crystal  space group  system  method  remark  result
hydroxylated monoclinic (-111) HfO2 with surface densities of 2.3 × 10¹⁴ cm⁻² terminal OH, 2.3 × 10¹⁴ cm⁻² bridging OH and 2.3 × 10¹⁴ cm⁻² H2O  -  C atom (in C9H17N2Zr; bonded to 3 H and N; one of 4 alike) of the adsorbed product of the step O-H* + ZrCp(NMe2)3 → O-Zr(C5H5)(NMe2)2* + HNMe2, surface coverage 0.76 nm⁻²  PBEsol ΔSCF on r²SCAN+rVV10 geometries  not checked against measurements; the product may have lower forms  C 1s binding energy shift with respect to C bound to 3 H and one N in gas-phase CpZr(NMe2)3 -0.80 eV
reaction Al(C2H5)Cl2* → AlCl2* + C2H5* on Al-terminated D0₂₃-ZrAl3(110)  -  -  optB88-vdW//rev-vdW-DF2  the same calculation in rev-vdW-DF2 missed its lab check; no saddle was found on the path  top of the proposed energy profile, referenced to the adsorbed reactant 0.38 eV; E_max(proposed path) − E(gas-phase reactant) -1.62 eV
hydroxylated (101) face of α-cristobalite (SiO2) bearing 4.9 Q³ silanols per nm²  -  etch step (*O)3Si(NH2) + H2O(g) → (*O)2Si(NH2)(OH) + *OH (H2O breaking the Si-O back bond), supercell cross-section 1.63 nm²  transition-state theory on rev-vdW-DF2//r²SCAN+rVV10  r2SCAN+rVV10 missed its lab check on barriers  log10 of the rate constant in s⁻¹ for reaction from the adsorbed state at 25 °C -16.3; log10 of the rate constant in s⁻¹ for reaction from the adsorbed state at 250 °C -4.0; log10 of the rate constant in s⁻¹ for reaction from the adsorbed state at 600 °C 2.5
Na monomer on Au(100)  -  -  transition-state theory on PBEsol with r²SCAN+rVV10's prefactor  the same calculation in r2SCAN+rVV10 missed its lab check on barriers; the prefactor is assumed, and may be tenfold off  Γ_ex per path for adatom exchange with a surface atom at 25 °C 0.056 s⁻¹; Γ_ex per path for adatom exchange with a surface atom at 100 °C 31 s⁻¹; Γ_ex per path for adatom exchange with a surface atom at 250 °C 43000 s⁻¹; Γ_ex per path for adatom exchange with a surface atom at 400 °C 2.3e+06 s⁻¹
gaseous CrO2(NEtMe)2  -  name: bis(ethylmethylamido)dioxochromium  ωB97M-V//ωB97X-D3(BJ)  -  chromium 3d content of the orbital containing the added electron in the relaxed negative ion 55 %; nitrogen 2p content of the orbital containing the added electron in the relaxed negative ion 18 %; oxygen 2p content of the orbital containing the added electron in the relaxed negative ion 17 %; r_rms (added-electron orbital, anion at its optimized geometry) 1.5 angstrom
gaseous GaH3(NMe3)  -  name: trihydrido(trimethylamine)gallium  binary-encounter-Bethe (BEB) theory on G0W0 levels//ωB97X-D3(BJ)  not checked against measurements  electron-impact total ionization cross section (TICS) at 10 eV 0.00472 Å²; electron-impact total ionization cross section (TICS) at 12 eV 0.773 Å²; electron-impact total ionization cross section (TICS) at 15 eV 2.17 Å²; electron-impact total ionization cross section (TICS) at 20 eV 5.59 Å²; electron-impact total ionization cross section (TICS) at 30 eV 10.5 Å²; electron-impact total ionization cross section (TICS) at 50 eV 14.6 Å²
amorphous phase of In-Ga-Zn-O with 5:1:6 cation stoichiometry  -  O atom (bonded to 1 In and 3 Zn; 3.62 Å from the defect) at interstitial H (charge -1; as a hydroxyl; nearest metals Zn at 2.5 Å, Zn at 2.6 Å, Ga at 2.7 Å, In at 2.7 Å and In at 2.8 Å)  HSE06 on r²SCAN geometries  such values missed their lab check; a learned potential made the glass; it may ionize in a larger cell; metals trap two of the electrons, and in HSE06 such forms are almost never as stable as charge +1; includes a lasting rearrangement of the glass  ¹⁷O quadrupole coupling constant (C_Q) -2.57 MHz
amorphous phase of In-Ga-Zn-O with 3:2:1 cation stoichiometry  -  O atom (of a hydroxyl; neighbours Ga at 1.90 Å (which has 4 O), Zn at 2.00 Å (5 O); H at 1.000 Å; 1.0 Å from the defect) at interstitial H (charge +1; as a hydroxyl; nearest metals Ga at 2.2 Å, Ga at 2.4 Å, Zn at 2.5 Å, In at 3.0 Å and In at 3.0 Å)  r²SCAN ΔSCF  a learned potential made the glass; without the cell's charged background, about 0.2 eV higher per unit of positive charge  XPS chemical shift ΔE_b of the O 1s level relative to its mean in the defect-free film 1.43 eV
elementary step N2O* → N2* + O* on CH2CHCH2-covered Rh(111) with 3.0 preadsorbed CH2CHCH2 per nm²  -  cell cross-section 1.01 nm^2  RPBE//rev-vdW-DF2  no saddle was found on the path; the top lies below the separated reactants or products  ΔE from the separately adsorbed products to the top of the proposed path 2.31 eV; E_max(proposed path) − E(gas-phase reactant) 0.39 eV; difference in the proposed energy profile's maximum, precovered minus clean surface, with the gas phase as energy zero 0.00 eV
alpha-alumina  R-3c  Zr(Al)-Y(Al) pair, charge +1, atom: O with 2 Al at 1.87 to 1.88 Å, 1 Zr at 2.12 Å and 1 Y at 2.35 Å, 2.1 Å from the defect  r²SCAN  -  ground-state q_Bader(O) -1.54 e; shift in the QTAIM atomic charge of O from its value in the defect-free crystal 0.13 e
V_O defect in the vicinity of the interface between Al2O3 and the Ga-terminated (001) surface of GaAs  -  1.3 Å into the amorphous Al2O3 from interface 2, the lower cation-terminated (001) face of GaAs against Al2O3, at a site bonded to 2 Al + 1 Ga  TASK  one site in one model; shallow levels aren't counted; a lower structure may be missing  stable defect charge at E_F − E_V = 0, with E_V that of GaAs 2 e; lowest-energy charge state with the Fermi level at the GaAs CBM 0.00 e
gallium zinc oxide (amorphous, 1 Ga per 1 Zn)  -  O atom (bonded to 3 Ga at 1.86 to 2.09 Å), pristine, quenched model 7  r²SCAN  such values missed their lab check; a learned potential made the glass; the sign means little, as η is near 1  ¹⁷O quadrupole coupling constant (C_Q) -4.01 MHz; electric-field-gradient (EFG) asymmetry η 0.90